trigonal ordered ZnMnSe$_{0.5}$Te$_{1.5}$ (No. 156)
functional: WC
electronic DOS in a window of about ±0.2 eV centered on the Fermi energy: 0.324 states/eV per atom
DOS spin polarization near E$_{F}$: -7.40 %
maximum local spin moment: 4.449 Bohr magnetons

orthorhombic NiPdGe$_{2}$ (No. 31), ε$_{biax}$ = -4.5% in the (001) plane
functional: r2SCAN+rVV10
electronic DOS in a window of about ±0.2 eV centered on the Fermi energy: 0.381 states/eV per atom

hexagonal MnTe (No. 194), at 2 GPa
functional: PBEsol
remark: doubtful
electronic DOS in a window of about ±0.2 eV centered on the Fermi energy: 0.518 states/eV per atom

tetragonal TaAg (No. 129), applied [110]–[001] shear of +4.5%
functional: SCAN
electronic DOS in a window of about ±0.2 eV centered on the Fermi energy: 0.726 states/eV per atom
Fermi-surface average of v$_{F}$: 4.404 10⁵ m/s
strain energy per atom: 9.030 meV per atom
shearing stress: 3.597 GPa

rhombohedral ordered HTa$_{0.5}$Nb$_{0.5}$S$_{3}$ (No. 146)
functional: r2SCAN
electronic DOS in a window of about ±0.2 eV centered on the Fermi energy: 0.208 states/eV per atom

trigonal Mo$_{2}$Ru$_{2}$CN$_{3}$ (No. 156)
functional: LDA
electronic DOS in a window of about ±0.2 eV centered on the Fermi energy: 0.832 states/eV per atom

orthorhombic AlB$_{3}$N$_{2}$P$_{2}$ (No. 25)
functional: LDA
remark: doubtful
electronic DOS in a window of about ±0.2 eV centered on the Fermi energy: 0.108 states/eV per atom

CSi3 (R3m)
functional: PBE+D2
electronic DOS in a window of about ±0.2 eV centered on the Fermi energy: 0.183 states/eV per atom
Fermi-surface average of v$_{F}$: 6.481 10⁵ m/s

orthorhombic ordered Ta$_{0.5}$Nb$_{0.5}$O$_{2}$ (No. 65)
functional: PBEsol+U
electronic DOS in a window of about ±0.2 eV centered on the Fermi energy: 0.461 states/eV per atom

PrN2 (Fm-3m), at 6 GPa
functional: PBE
electronic DOS in a window of about ±0.2 eV centered on the Fermi energy: 1.391 states/eV per atom

monoclinic Ag$_{2}$PbGeS$_{4}$ (No. 12)
functional: revPBE
electronic DOS in a window of about ±0.2 eV centered on the Fermi energy: 0.314 states/eV per atom

tetragonal SrFeCO$_{2}$ (No. 123), ε$_{biax}$ = +2.4% in the (100) plane
functional: PBEsol
electronic DOS in a window of about ±0.2 eV centered on the Fermi energy: 0.410 states/eV per atom
DOS spin polarization near E$_{F}$: -11.04 %
maximum local spin moment: 2.152 Bohr magnetons
average in-plane stress (σ$_{xx}$ + σ$_{yy}$)/2 (tensile > 0): 5.673 GPa

B2 RuSi
functional: MS2
electronic DOS in a window of about ±0.2 eV centered on the Fermi energy: 0.136 states/eV per atom

tetragonal CoPdSn$_{4}$ (No. 123), in the unit cell of CoNiSn$_{4}$
functional: RPBE
electronic DOS in a window of about ±0.2 eV centered on the Fermi energy: 0.460 states/eV per atom

NaLiFe2P2 (P4mm), +1% biaxial strain in the (001) plane
functional: PBE
electronic DOS in a window of about ±0.2 eV centered on the Fermi energy: 0.431 states/eV per atom

hcp Sn (No. 194)
functional: WC
electronic DOS in a window of about ±0.2 eV centered on the Fermi energy: 0.523 states/eV per atom